Laves phase KBi2(110) surface by DFT-r2SCAN -> E_surf 0.27 J/m²
Bi1 In2 K2 Sb1 (space group C2/m) by r2SCAN+rVV10 -> calculated bandgap energy 0.00 eV
NiPtS2Br2 (space group P-3m1), temperature: 300 by Boltzmann equation in the hybrid HSE06+D3 -> HSE06 mean relative line width of the phonon modes at 300 K from the Peierls-Boltzmann equation 0.63 %, off-diagonal fraction κ_OD/κ_L at 300 K from phonon Boltzmann transport at the HSE06 level 0.28 %
Nb3 W1(114) surface (space group Cmme) by DFT-r2SCAN -> E_surf 2.50 J/m²
double perovskite LiLa2NbO6 by DFT-r2SCAN -> density 6.10 g/cc, E_compound − E_competing phases 5 meV atom⁻¹, cohesive energy per atom 6.61 eV atom⁻¹
Cu4 Ge4 Li7 Mg1 (space group P-43m) by r2SCAN+rVV10 -> cell volume per atom 13.1 A^3/atom
Cu1 Hf1 Si1 (space group Pnma) by DFT-r2SCAN -> density 9.98 g/cc, E_compound − E_competing phases -37 meV atom⁻¹, cohesive energy per atom 5.61 eV atom⁻¹, DOS at the Fermi level 0.39 per eV per atom
Li1 N7 Ti6 (space group R-3) by DFT-r2SCAN -> calculated bandgap energy 0.00 eV
S4 Sn1 Sr3 (space group R3m), wavelength: 580, thickness: 500, diameter: 5, bias: 0, gap: HSE06, bands: semilocal by a photodiode's simulation (drift-diffusion, with HSE06's gap and AMSET on r2SCAN's bands) -> photodetector bandwidth 20.65 GHz, QE at 580 nm 99 %, bandwidth-efficiency product (BEP) 20.51 GHz, photodiode saturation current density 2875.0 A/cm²
Gd2 Mo1 O12 W2 (space group P212121) by DFT-HSE06 -> ε_s 6.3
B2 Ba1 Ir1 Os1 (space group Fdd2) by DFT-r2SCAN -> enthalpy of formation -0.40 eV atom⁻¹
Bi1 I1 Pb1 Te2 (space group P21/m) by HSE06 with spin-orbit coupling -> E_g (HSE06+SOC) 0.28 eV, signed inversion gap at the HSE06 level (positive if normal, negative if inverted) -0.31 eV, topological bandgap E_g,topo (HSE06) 0.28 eV
Cu12MgAl3S15Cl (space group R3m) by DFT-r2SCAN -> bulk modulus B_0 83 GPa
Bi1 La8 S7 (space group Fm-3m), gap: HSE06 by an index that was given by hand (remark: with an index that was given by hand) -> mask-induced best-focus difference between two pitches 6.6 nm, thickness giving an optical density (OD) of 3 at a wavelength of 193 nm 57 nm, contrast of the reticle's dense line/space pattern 95.3 %, optical constant n of the film at a wavelength of 193 nm 1.70, film k at 193 nm 1.90
Bi8 O28 Ti5 Zr3 (space group P1) by r2SCANh -> calculated bandgap energy 3.79 eV
LiNbO3-type ZnTiO3 by r2SCANh -> enthalpy of formation -2.67 eV atom⁻¹ [experimental value: ZnTiO3 (R-3): formation enthalpy = -309.1 kcal/mol (298 K)]
B2 Mo3 S9 (space group P-62m) by DD-r2SCANH with spin-orbit coupling -> lowest direct band-to-band transition energy minus band gap in DD-r2SCANH 0.00 eV
Cu1 O6 W2 (space group R32) by DFT-r2SCAN -> imaginary part of the interband dielectric function averaged over 800–2500 nm 2.9, volume-normalized absorption cross-section of a small spherical particle in water, averaged over λ = 700–1350 nm 19.9 μm² per μm³, volume-normalized absorption cross-section of a small spherical particle in water, averaged over λ = 400–700 nm 22.1 μm² per μm³
Ca2 Ni1 (space group Pnma) by DFT-r2SCAN -> density 2.65 g/cc, E_compound − E_competing phases 8 meV atom⁻¹, cohesive energy per atom 3.02 eV atom⁻¹, DOS at the Fermi level 0.67 per eV per atom
Al4 Ge1 O8 (space group P42/nnm) by DFT-r2SCAN -> modulus of rigidity (G) 130 GPa, tensile modulus 322 GPa
Ir2 O4 Sr1(100) surface (space group Pnma) by DFT-r2SCAN -> VBM depth below vacuum 1.63 eV
Mo3N4H (space group P3m1) by DFT-PBEsol -> net magnetization 0.00 μB/atom
Al4 Ge3 O12 (space group Pnma) by DFT-HSE06 -> calculated bandgap energy 5.61 eV
La1 Mg2 Pd1 (space group Cmcm) by DFT-r2SCAN -> transport spin polarisation P_t (negative for minority spin) 0.00 %, minimum plasma frequency over all directions 2.00 eV, plasma frequency maximized over polarization directions 4.05 eV, ρλ product 22.1 10⁻¹⁶ Ω m², resistivity times electron mean free path along the axis where the product is smallest 14.5 10⁻¹⁶ Ω m², ρλ along the worst axis 44.3 10⁻¹⁶ Ω m²
CuAlSi4As4 (space group I-4), temperature: 300 by Boltzmann equation in PET-MAD, on a structure that the potential relaxed and DFT didn't -> coherence (tunnelling) conductivity normalised to total κ_L at 300 K (BTE, MLIP force constants) 0.51 %, four-phonon scattering fraction for heat-carrying phonons at 300 K (BTE, MLIP) 8.9 %, MLIP-BTE mean free path Λ_50 at 50% thermal conductivity accumulation at 300 K 357.0 nm, MLIP lattice thermal conductivity in the a direction at 300 K from the phonon BTE 19.63 W m-1 K-1, κ_lat along the b axis at 300 K from the phonon Boltzmann equation with a machine-learned potential 19.63 W m-1 K-1, MLIP-based BTE lattice thermal conductivity along c at 300 K 18.45 W m-1 K-1
O4 Sc2 Sr1 (space group Pnma) by SCAN -> net magnetization 0.00 μB/atom
Ba2 Ge4 Mg3 Pb2 S16 Tl2 (space group I-42d) by DFT-HSE06 -> enthalpy of formation -0.99 eV atom⁻¹
La3TiO6 (space group Cmc21) by r2SCAN+U with independent particles and r2SCAN+U's gap -> polarization anisotropy of the absorption onset 0.10 eV, IPA optical dielectric constant 4.66, α at λ = 589 nm 0.48 per μm, maximum theoretical power conversion efficiency (PCE) of a solar absorber layer 30 nm thick 3.3 %
Mg1 N6 Zr4 (space group C2/m) by DFT-r2SCAN -> enthalpy of formation -1.67 eV atom⁻¹
monoclinic ZrO2 (space group P21/c) by DFT-r2SCAN -> enthalpy of formation -3.74 eV atom⁻¹ [experimental value: formation enthalpy = -258.5 kcal/mol, or -3.737 eV/atom (monoclinic, 298 K)]
Ga1 Mg1 (space group P42/mnm) by DFT-r2SCAN -> calculated bandgap energy 0.00 eV
BeCr2S4 (space group Fd-3m), double counting: following, kelvin: 600 by r2SCAN+DMFT at 600 K -> relative DMFT spectral weight of the magnetic ions at the poorer gap edge (taken as 0 for no gap or a gap set by a wide band) 63 %